Calculated properties

With perturbation theory (r2SCAN), we obtain for monoclinic TiGe2O6 [C2/c] an ε∞ used in AMSET of 3.7.

Calculations on orthorhombic AgHgTeCl [Pbam] with perturbation theory (r2SCAN) yield an ε∞ used in AMSET of 6.8.

With perturbation theory (r2SCAN), we obtain for orthorhombic BiInTe [Pnma] (temperature: 300, bands: hse06, carriers: holes, doping: 19) an ε∞ used in AMSET of 14.5.

Calculations on tetragonal AgGa2AsSe2 [I-4m2] with perturbation theory (r2SCAN) yield an ε∞ used in AMSET of 9.5.

Calculations on tetragonal Ba2CuScO4 [P4/mmm] with perturbation theory (r2SCAN+U) yield an ε∞ used in AMSET of 4.3.

Calculations on orthorhombic LaZrO2N [Pnma] with perturbation theory (r2SCAN) yield an ε∞ used in AMSET of 6.3.

Calculations on orthorhombic Sn2Se3 [Pnma] with perturbation theory (r2SCAN) yield an ε∞ used in AMSET of 11.7.

Calculations on orthorhombic ZnIn2GeN4 [Pmn2_1] (temperature: 600, bands: hse06, carriers: electrons, doping: 19) with perturbation theory (r2SCAN) yield an ε∞ used in AMSET of 6.7.